Calculated properties

compound	case	method	remark	result
interstitial N2 molecule in amorphous In-Ga-Zn oxide (In:Ga:Zn = 2:1:1)	at a site beside a void where it rests at charge 0 as an N2 molecule, with N bonded to no metal, and N bonded to no metal, Fermi level at the conduction band minimum, against N2 gas	HISS	a learned potential made the glass; not checked against measurements; without dispersion; one site in one model	energy of formation for charge state 0 0.12 eV
m-HfO2	nearest-neighbor N_O–F_O pair, charge -1, spin 1/2, on the O site with 4 Hf at a mean 2.20 Å and the O site with 3 Hf at a mean 2.08 Å, about C1 symmetry, nucleus: O with 4 Hf at 2.12 to 2.29 Å, 2.13 Å from the atom with the most spin	r2SCAN on HSE06 geometries	in a test radical the isotropic part was over 25% off the all-electron value	isotropic hyperfine interaction with the oxygen-17 nucleus -9.19 MHz; ¹⁷O axial hyperfine parameter b with A∥ = a + 2b -6.83 MHz